monoclinic Ca2Ge2Si in No. 12; r2SCAN; interband ε2 at 0.5 eV: 31; interband ε2 at 0.75 eV: 18; interband ε2 at 1 eV: 19; interband ε2 at 1.25 eV: 21; interband ε2 at 1.5 eV: 17; interband ε2 at 2 eV: 13
monoclinic ScZr4Rh in No. 12; r2SCAN; interband ε2 at 3 eV: 15; interband ε2 at 5 eV: 9.1
Sc4GeSiC2 in P-6m2; r2SCAN; interband ε2 at 0.5 eV: 0.51; interband ε2 at 0.75 eV: 0.23; interband ε2 at 1 eV: 1.6; interband ε2 at 1.25 eV: 9.5; interband ε2 at 1.5 eV: 25; interband ε2 at 2 eV: 16
Rh2CuZn3 in P4/mmm; r2SCAN; interband ε2 at 0.5 eV: 31; interband ε2 at 0.75 eV: 27; interband ε2 at 1 eV: 27; interband ε2 at 1.25 eV: 24; interband ε2 at 1.5 eV: 21; interband ε2 at 2 eV: 20
Mg3Pd2Au3 in Pmmm; r2SCAN; interband ε2 at 0.5 eV: 76; interband ε2 at 0.75 eV: 41; interband ε2 at 1 eV: 25; interband ε2 at 1.25 eV: 16; interband ε2 at 1.5 eV: 12; interband ε2 at 2 eV: 12
monoclinic K3Os2P3 in No. 11; r2SCAN; interband ε2 at 3 eV: 8.0; interband ε2 at 5 eV: 4.8
orthorhombic Ta4Mn3Co in No. 47; r2SCAN; interband ε2 at 3 eV: 28; interband ε2 at 5 eV: 16
KCu6P2 in P4/mmm; r2SCAN; interband ε2 at 0.5 eV: 8.4; interband ε2 at 0.75 eV: 6.9; interband ε2 at 1 eV: 5.2; interband ε2 at 1.25 eV: 6.4; interband ε2 at 1.5 eV: 8.0; interband ε2 at 2 eV: 9.8
trigonal Hf4Ga2CN in No. 164; r2SCAN; interband ε2 at 3 eV: 15; interband ε2 at 5 eV: 7.6
tetragonal YAgGa3 in No. 119; r2SCAN; interband ε2 at 0.5 eV: 49; interband ε2 at 0.75 eV: 30; interband ε2 at 1 eV: 33; interband ε2 at 1.25 eV: 30; interband ε2 at 1.5 eV: 33; interband ε2 at 2 eV: 20
tetragonal PdCuAu in No. 107; r2SCAN; interband ε2 at 0.5 eV: 28; interband ε2 at 0.75 eV: 22; interband ε2 at 1 eV: 29; interband ε2 at 1.25 eV: 30; interband ε2 at 1.5 eV: 22; interband ε2 at 2 eV: 15
hexagonal CaPt6CuB2 in No. 191; r2SCAN; interband ε2 at 0.5 eV: 23; interband ε2 at 0.75 eV: 26; interband ε2 at 1 eV: 27; interband ε2 at 1.25 eV: 42; interband ε2 at 1.5 eV: 39; interband ε2 at 2 eV: 18
cubic Ba2ScHfSe6 in No. 225; r2SCAN+rVV10; interband ε2 at 3 eV: 8.5; interband ε2 at 5 eV: 6.2
Y2Rh5GeB2 in P4/mbm; r2SCAN; interband ε2 at 0.5 eV: 58; interband ε2 at 0.75 eV: 48; interband ε2 at 1 eV: 31; interband ε2 at 1.25 eV: 24; interband ε2 at 1.5 eV: 19; interband ε2 at 2 eV: 18
tetragonal LaZnSnH in No. 129; r2SCAN; interband ε2 at 3 eV: 20; interband ε2 at 5 eV: 6.2
NdSbTe in P4/nmm; r2SCAN+rVV10; interband ε2 at 0.5 eV: 7.1; interband ε2 at 0.75 eV: 8.9; interband ε2 at 1 eV: 11; interband ε2 at 1.25 eV: 15; interband ε2 at 1.5 eV: 7.8; interband ε2 at 2 eV: 5.5